First-principles data

With DFT (r2SCAN), we obtain for SrCaCo$_8$Sn$_4$ [No. 97] an E$_{form}$ of -0.08 eV per atom.
Calculations on H$_4$MnAs$_3$NS$_6$ [No. 146] (biaxially strained by +2.25% in the (0001) plane) with PBEsol+DMFT yield a largest lasting magnetic moment of any d shell in the paramagnetic regime of 4.818 μB and a maximum equal-time d-shell moment of 4.837 μB.
Calculations on ScHI$_2$ [No. 160] (shear strain of +4.5% between the [1$\bar{1}$00] and [0001] directions) with rVV10 yield a harmonic mean of the directional hole effective masses of 0.983 m0, an E$_{strained}$ − E$_{unstrained}$ of 1.318 meV/atom and a shear stress component of 0.405 GPa.
Calculations on Hf$_2$TiCrN$_4$ [No. 25] with DFT (r2SCAN) (remark: doubtful: it includes the strain energy of another functional's geometry) yield an E$_{form}$ of -1.67 eV per atom.
Calculations on InBAl$_2$N$_4$ [No. 156] with GW (G0W0@HSE06) yield a computed minimum direct band gap of 2.643 eV.
With hybrid DFT (HSE06), we obtain for InGa$_3$BP$_5$ [No. 160] (biaxially strained by -1.5% in the (11$\bar{2}$0) plane) a computed minimum direct band gap of 0.890 eV, an E$_{strained}$ − E$_{unstrained}$ of 5.786 meV/atom and a ⟨σ$_∥$⟩ (tension positive) of -3.008 GPa.
Calculations on AgCu$_2$LaBi$_2$ [No. 164] with DFT-PBEsol yield a ρ$_{calc}$ of 10.04 g/cm³, an average nearest-neighbor distance of 2.816 angstrom, an a of 4.533 angstrom, a lattice constant c of 7.364 angstrom and a mean distance between the copper site and the 7 closest atoms of 2.787 angstrom.
With DFT-PBEsol, we obtain for CaHfN2O8 [P-3] (remark: doubtful) an electron effective mass m* of 3.65 m0.